Simulation summary

pristine Ru(0001), tricarbonyl(trimethylenemethane)ruthenium adsorbed on a full inhibitor layer of butylsilane (bound by SiH3(nBu) → SiC4H10* + H2; 6.3 per nm²), 1.57 nm² cell, gas at 10 Pa / transition-state theory on rev-vdW-DF2//r2SCAN+rVV10 (remark: not checked against measurements; the reference layer relaxed to a lower form; with estimated vibrations) / log10 of the equilibrium fractional coverage of the molecular (non-dissociated) precursor state at 250 °C, ignoring its reactions -11.5
clean p(2×2)-reconstructed Si$_{0.5}$Ge$_{0.5}$(100) surface with asymmetric dimers, Si3H8 adsorbed, 1.22 nm² cell, gas at 10 Pa / transition-state theory on rev-vdW-DF2//r2SCAN+rVV10 (remark: not checked against measurements; one random arrangement of the alloy) / log10 of the equilibrium fractional coverage of the molecular (non-dissociated) precursor state at 250 °C, ignoring its reactions -6.6
amorphous HfO2 with 6.7 OH per nm², tetrakis(dimethylamido)hafnium adsorbed on a full inhibitor layer of p-toluidine (bound by toluidine + OH* → C7H8N* + H2O; 4.2 per nm²), less one molecule per cell,, 1.19 nm² cell, gas at 10 Pa / transition-state theory on HSE06-D3(BJ)//r2SCAN+rVV10 (remark: not checked against measurements; one patch of a glass that a learned potential made; with estimated vibrations) / log10 of the equilibrium fractional coverage of the molecular (non-dissociated) precursor state at 250 °C, ignoring its reactions -7.3
W(110), with half a layer of O in threefold hollows (2×1), HfCl4 adsorbed on a full inhibitor layer of butanethiol (bound by BuSH → C4H9S* + ½ H2; 5.3 per nm²), 1.70 nm² cell, gas at 10 Pa / transition-state theory on optB88-vdW//r2SCAN+rVV10 (remark: not checked against measurements; with estimated vibrations) / log10 of the equilibrium fractional coverage of the molecular (non-dissociated) precursor state at 250 °C, ignoring its reactions -8.6
pristine (100) surface of TiN, Mo(CO)6 adsorbed on a full inhibitor layer of butanal (bound by butanal → C4H7O* + ½ H2; 5.6 per nm²), less one molecule per cell,, 1.78 nm² cell, gas at 10 Pa / transition-state theory on r2SCAN+rVV10 (remark: not checked against measurements; with estimated vibrations) / log10 of the equilibrium fractional coverage of the molecular (non-dissociated) precursor state at 250 °C, ignoring its reactions -7.9
amorphous SiO2 with 4.1 OH per nm², HfCl4 adsorbed on a full inhibitor layer of phenylphosphonic acid (bound by PhPO3H2 + OH* → PC6H6O3* + H2O; 3.4 per nm²), 1.45 nm² cell, gas at 10 Pa / transition-state theory on rev-vdW-DF2//r2SCAN+rVV10 (remark: not checked against measurements; one patch of a glass that a learned potential made; the slab has a lower form; with estimated vibrations) / log10 of the equilibrium fractional coverage of the molecular (non-dissociated) precursor state at 250 °C, ignoring its reactions -2.7
pristine Co(0001), MoO2Cl2 adsorbed on a full inhibitor layer of butylphosphonic acid (bound by BuPO3H2 → PC4H10O3* + ½ H2; 5.4 per nm²), 1.47 nm² cell, gas at 10 Pa / transition-state theory on optB88-vdW//r2SCAN+rVV10 (remark: not checked against measurements; with estimated vibrations) / log10 of the equilibrium fractional coverage of the molecular (non-dissociated) precursor state at 400 °C, ignoring its reactions -9.6
a-Al$_2$O$_3$ with 7.2 F/nm², tetrakis(dimethylamido)hafnium adsorbed on a full inhibitor layer of aniline (bound by aniline → aniline*; 0.9 per nm²), 1.11 nm² cell, gas at 10 Pa / transition-state theory on rev-vdW-DF2//r2SCAN+rVV10 (remark: not checked against measurements; one patch of a glass that a learned potential made; the slab has a lower form; with estimated vibrations) / log10 of the equilibrium fractional coverage of the molecular (non-dissociated) precursor state at 250 °C, ignoring its reactions -5.8
amorphous Si$_3$N$_4$, surface groups: 4.3 NH$_2$/nm² + 4.3 NH/nm², tetrakis(dimethylamido)hafnium adsorbed on a full inhibitor layer of phenol (bound by phenol → C6H5O* + H*; 1.7 per nm²), 1.16 nm² cell, gas at 10 Pa / transition-state theory on optB88-vdW//r2SCAN+rVV10 (remark: not checked against measurements; one patch of a glass that a learned potential made; the slab has a lower form; with estimated vibrations) / log10 of the equilibrium fractional coverage of the molecular (non-dissociated) precursor state at 250 °C, ignoring its reactions -2.5
hexagonal La$_2$O$_3$(0001) surface with a hydroxyl density of 10.0 OH/nm², tetrakis(dimethylamido)hafnium adsorbed on a full inhibitor layer of butanethiol (bound by BuSH + OH* → C4H9S* + H2O; 5.8 per nm²), 1.20 nm² cell, gas at 10 Pa / transition-state theory on r2SCAN+rVV10 (remark: not checked against measurements; the slab has a lower form; the surface has many forms, and lower ones may exist; with estimated vibrations) / log10 of the equilibrium fractional coverage of the molecular (non-dissociated) precursor state at 250 °C, ignoring its reactions -10.0
pristine Mo(110), MoCl5 adsorbed on a full inhibitor layer of (dimethylamino)dimethyl(octyl)silane (bound by SiMe2(nOct)(NMe2) → SiC12H28N* + ½ H2; 2.6 per nm²), less one molecule per cell,, 1.54 nm² cell, gas at 10 Pa / transition-state theory on optB88-vdW//r2SCAN+rVV10 (remark: not checked against measurements; the inhibitors move aside, over an unknown barrier; with estimated vibrations) / log10 of the equilibrium fractional coverage of the molecular (non-dissociated) precursor state at 400 °C, ignoring its reactions 0.0
pristine Pt(111), tris(acetylacetonato)ruthenium adsorbed, 1.67 nm² cell, gas at 10 Pa / transition-state theory on rev-vdW-DF2//r2SCAN+rVV10 (remark: this method missed its lab check on desorption; its electronic state is in doubt; the adsorbed molecule has a nearly broken bond) / log10 of the equilibrium fractional coverage of the molecular (non-dissociated) precursor state at 250 °C, ignoring its reactions 0.0